First-principles data

rhombohedral BTO (space group No. 160), substitutional Ru on the Ti site (RuTi)
functional: r²SCAN with HSE06 band edges
unpaired electrons (charge +4): 0.00
unpaired electrons (charge +3): 1
unpaired electrons (charge +2): 2
unpaired electrons (charge +1): 3
unpaired electrons (charge 0): 2
unpaired electrons (charge -1): 1

orthorhombic yttrium fluoride (space group No. 62), substitutional S on the F site (SF), site 4c at 0.48 0.25 0.91
functional: r²SCAN with HSE06 band edges
remark: further charges may be stable
unpaired electrons (charge +3): 0.00
unpaired electrons (charge +2): 1
unpaired electrons (charge +1): 0.00
unpaired electrons (charge 0): 1
unpaired electrons (charge -1): 0.00

SrLa2O4 (space group No. 227), missing O atom (VO)
functional: r²SCAN with HSE06 band edges
remark: further charges may be stable
unpaired electrons (charge +2): 0.00
unpaired electrons (charge +1): 1
unpaired electrons (charge 0): 0.00

MgCdSi2P4 (space group I-4), Li on Cd's site
functional: r²SCAN with HSE06 band edges
remark: further charges may be stable
unpaired electrons (charge 0): 1
unpaired electrons (charge -1): 0.00

C10H10Na2O8S2 (space group P21/c), N on O's site, site 4e at 0.18 0.61 0.84
functional: r²SCAN+rVV10 with HSE06 band edges
unpaired electrons (charge +1): 0.00
unpaired electrons (charge 0): 1
unpaired electrons (charge -1): 0.00

trigonal selenium, substitutional F dopant (FSe)
functional: r²SCAN+rVV10 with HSE06 band edges
unpaired electrons (charge +1): 0.00
unpaired electrons (charge 0): 1
unpaired electrons (charge -1): 0.00

holmium tantalate (HoTaO4) (space group No. 15), substitutional Ti on the Ta site (TiTa)
functional: r²SCAN with HSE06 band edges
unpaired electrons (charge +1): 0.00
unpaired electrons (charge 0): 1
unpaired electrons (charge -1): 0.00
unpaired electrons (charge -2): 1

SrBiO2Br (space group Cmcm), O vacancy
functional: r²SCAN with HSE06 band edges
remark: further charges may be stable
unpaired electrons (charge +2): 0.00
unpaired electrons (charge 0): 0.00
unpaired electrons (charge -1): 1